Simulation summary

1. orthorhombic CaHfO3 (space group Pnma): derived from HSE06, and from the study of doping limits (r²SCAN, against HSE06's band edges) span between the two doping limits 4.17 eV
2. tetragonal InO (space group I4/mmm, No. 139): derived from HSE06, and from the study of doping limits (r²SCAN, against HSE06's band edges) span between the two doping limits 2.44 eV
3. orthorhombic Ag2HgSI2 (space group Cmc21, No. 36): derived from HSE06, and from the study of doping limits (r²SCAN+rVV10, against HSE06's band edges) span between the two doping limits 1.00 eV
4. GaAl2As3 (space group Cc): derived from HSE06, and from the study of doping limits (r²SCAN, against HSE06's band edges) span between the two doping limits 2.66 eV
5. monoclinic Ag2CdSiS4 (space group Pc, No. 7): derived from HSE06, and from the study of doping limits (r²SCAN+rVV10, against HSE06's band edges) span between the two doping limits 1.09 eV
6. sulvanite-type Cu3TaTe4: derived from HSE06, and from the study of doping limits (r²SCAN+rVV10, against HSE06's band edges) span between the two doping limits 1.77 eV
7. Ca2HfO4 (space group Pbam): derived from HSE06, and from the study of doping limits (r²SCAN, against HSE06's band edges) span between the two doping limits 3.76 eV
8. monoclinic Hg2CdTe3 (space group Cc, No. 9): derived from HSE06, and from the study of doping limits (r²SCAN+rVV10, against HSE06's band edges) span between the two doping limits 1.20 eV
9. Cd8Se7S (space group F-43m): derived from HSE06, and from the study of doping limits (r²SCAN, against HSE06's band edges) span between the two doping limits 2.67 eV
10. kesterite Cu2ZnSnSe4: derived from HSE06, and from the study of doping limits (r²SCAN, against HSE06's band edges) span between the two doping limits 0.49 eV
11. orthorhombic CsLa2CuSe4 (space group Cmcm, No. 63): derived from HSE06, and from the study of doping limits (r²SCAN+rVV10, against HSE06's band edges) span between the two doping limits 1.64 eV
12. orthorhombic BaIn2Sb4 (space group Pnma, No. 62): derived from HSE06, and from the study of doping limits (r²SCAN+rVV10, against HSE06's band edges) span between the two doping limits 1.01 eV
13. orthorhombic GaAsSe (space group Pnma, No. 62): derived from HSE06, and from the study of doping limits (r²SCAN+rVV10, against HSE06's band edges) span between the two doping limits 1.46 eV
14. Cu2CdSiS4 (space group I-42m): derived from HSE06, and from the study of doping limits (r²SCAN, against HSE06's band edges) span between the two doping limits 1.23 eV
15. HgCd4S5 (space group R3m): derived from HSE06, and from the study of doping limits (r²SCAN+rVV10, against HSE06's band edges) span between the two doping limits 1.79 eV
16. rhombohedral CuGePS (space group R3m, No. 160): derived from HSE06, and from the study of doping limits (r²SCAN, against HSE06's band edges) span between the two doping limits 1.60 eV